First-principles data

We ran hybrid DFT (HSE06) on a nearest-neighbor Cu_i–La_Hf pair in monoclinic hafnia (M_tot = 1 μ_B at q = +1, M_tot = 0 μ_B at q = 0) (remark: one vibration describes it poorly; such values missed their lab check) and found that its S (q = +1, from the q = 0 geometry) is 71, its 1D effective phonon energy ħΩ, charge +1, +1/0 CCD is 23 meV, its S (q = 0, from the q = +1 geometry) is 69, its 1D effective phonon energy ħΩ, charge 0, +1/0 CCD is 18 meV and its 0 K emission peak width (FWHM) for capture of a CBM electron by the +1 charge state is 0.44 eV. When the reaction O-H* + O-Mn(iPr-amd)* → (O)2Mn* + HiPr-amd (later ligand exchange; following O-H* + Mn(iPr-amd)2 → O-Mn(iPr-amd)* + HiPr-amd; the grafted Mn is bonded to one O and one OH of the surface; iPr-amd = N,N'-diisopropylacetamidinato) on amorphous SiO2 with an areal OH density of 4.1 groups/nm² (periodic surface cell, 1.45 nm²) is calculated with RPBE//r2SCAN+rVV10 (remark: not checked against measurements; one patch of a glass that a learned potential made), the energy change of reaction to the separated products at the most favorable site identified is -0.19 eV.